First-principles data

DFT (r2SCAN) run on SrPtSi [P4/nmm] finished: lattice parameter a = 4.197 Å, c = 8.512 Å, crystallographic density D_x = 6.884 g cm⁻³, mean nearest-neighbor separation = 2.725 Å, avg. distance from Pt to its 4 NNs = 2.458 Å